compound; system; method; remark; O 1s BE shift vs. mean O BE of the defect-free film [eV]
amorphous Ga-Zn mixed oxide with a molar Ga-to-Zn ratio of 1:2; O atom (neighbours Ga at 1.87 Å (which has 4 O), Zn at 1.93 Å (4 O), Zn at 2.00 Å (5 O), Zn at 2.01 Å (4 O)), quenched, defect-free, sample ID 2; LAK ΔSCF on r2SCAN geometries; "not checked against measurements; a learned potential made the glass"; -0.04
a-In–Ga–Zn–O with cation ratio In:Ga:Zn = 2:1:1; O atom (neighbours Ga at 1.86 Å (which has 4 O), Ga at 1.87 Å (4 O), In at 2.12 Å (6 O)), quenched, defect-free, sample ID 2; r2SCAN ΔSCF; "not checked against measurements; a learned potential made the glass"; 0.39